Computed values

compound, case, theory, remark, binding energy (positive if bound) relative to 2 separate atoms of interstitial F 8.6 Å into the Si0.25Ge0.75 (Fermi level at the VBM of Si0.25Ge0.75) [eV], binding energy (positive if bound) relative to 2 separate atoms of interstitial F 8.6 Å into the Si0.25Ge0.75 (Fermi level at mid-gap of Si0.25Ge0.75) [eV], binding energy (positive if bound) relative to 2 separate atoms of interstitial F 8.6 Å into the Si0.25Ge0.75 (Fermi level at the CBM of Si0.25Ge0.75) [eV]
O vacancy with added 2 F near the interface of SiO2 on relaxed Si0.25Ge0.75(001), 0.0 Å into the amorphous SiO2 from interface 1, HSE, one site in one model; not checked against measurements, 4.68, 4.30, 3.47